{"formula": "La₄IrGa₁₂", "sg": "Im-3m, #229", "xc": "DFT (r2SCAN)", "ΔEf [eV/atom]": -0.63}